Calculated properties

α-cristobalite SiO2(101) with 4.9 single silanols per nm², band of the antisymmetric Si-Cl stretch of Cl bonded to Si (3 modes per cell) at the reacting site after the step O-SiMe3* + Si2Cl6 → O-Si(SiCl3)Cl2* + SiMe3Cl (earlier: SiMe3(NMe2) binds at O-H and loses NMe2 as HNMe2; SiCl3 = trichlorosilyl), 1.6 nm² cell by r2SCAN+rVV10 (remark: the product may have lower forms) -> mean length of the stretching bonds 2.036 Å, Cartesian force constant between the bond's two atoms (along the bond) 15.6 eV/Å²